First-principles data

When extra Cu atom at an interstitial site near the SiO₂/Si₃N₄ interface (0.5 Å into the amorphous SiO2 from interface 2, bonded to 2 N + 2 O at charge +2, bonded to 1 N + 1 O + 2 Si at charge -1, Fermi level at the VBM of amorphous Si3N4, against fcc Cu) is calculated with HISS (remark: one site in one model; its depth differs with its charge; a hybrid's energy for a metal is a doubtful reference; not checked against measurements), the formation energy (q = +1) is -0.75 eV. When a missing oxygen atom near the interface of o-HfO₂(100) on a-SiO₂ (1.9 Å into the amorphous SiO2 from interface 1, at a site bonded to 2 Si, Fermi level at the VBM of orthorhombic HfO2, against O2 molecules) is calculated with DFT-HSE06 (remark: one site in one model; the defect moves or rebonds away from this site; not converged with the cell's size; not checked against measurements), the formation energy (q = +2) is 0.19 eV. We ran HSE06 (relaxed in HSE06) on interstitial Cl in amorphous In-Ga-Zn oxide (In:Ga:Zn = 5:1:6) (at a site where it rests at charge -1 as a chloride ion, with Cl bonded to Zn at 2.34 Å, Zn at 2.43 Å, Zn at 2.51 Å, Fermi level at the conduction band minimum, against ½Cl2) (remark: a learned potential made the glass; not checked against measurements; one site in one model; includes a lasting rearrangement of the glass) and found that its defect formation energy, q = -1 is -0.79 eV. We ran DFT-r2SCAN on interstitial oxygen near the interface between amorphous HfO₂ and the underlying amorphous InGaZn₄O₇ (1.6 Å into the amorphous HfO2 from interface 2, bonded to 1 O at charge +2, bonded to 1 Hf + 1 In + 2 Zn at charge -2, Fermi level at the VBM of amorphous InGaZn4O7, against O2 molecules) (remark: one site in one model; its depth differs with its charge; not checked against measurements) and found that its formation energy (q = +1) is -0.23 eV. We ran rev-vdW-DF2 on atomic H adsorbed on Al-terminated θ-CuAl2(001) precovered with 13.7 H per nm² (in-plane cell area 1.83 nm²) (remark: this method missed its lab check on clean surfaces; the surface itself rearranges; may include a further rebuilding of the surface) and found that its formation energy with H₂(g) as the reference state is -0.07 eV. When interstitial oxygen near the interface between SiO₂ and Si(110) (3.2 Å into the amorphous SiO2 from interface 1, bonded to 2 Si at charge 0, bonded to 1 H + 1 Si at charge -2, Fermi level at the VBM of Si, against O2 molecules) is calculated with DFT-HSE06 (remark: one site in one model; its rebonding leaves an atom further out short of a bond; the defect moves or rebonds away from this site; not converged with the cell's size; not checked against measurements), the formation energy (q = -2) is 0.91 eV. When interstitial Ga near the interface of amorphous Al2O3 on amorphous InGa3Zn2O8 (6.8 Å into the amorphous InGa3Zn2O8 from interface 1, bonded to 4 O at charge +3, bonded to 1 In + 3 O at charge +1, Fermi level at the VBM of amorphous InGa3Zn2O8, against α-Ga) is calculated with DFT-HSE06 (remark: one site in one model; not converged with the cell's size; a hybrid's energy for a metal is a doubtful reference; not checked against measurements), the formation energy (q = +3) is -8.75 eV and the formation energy (q = +1) is -2.81 eV. When CHC(O)CHCO(ads) on Rh(100) is calculated with RPBE//rev-vdW-DF2 (remark: the same calculation in rev-vdW-DF2 missed its lab check), the ΔEf (vs. CH₄(g), H₂O(g), H₂(g)) is 6.49 eV.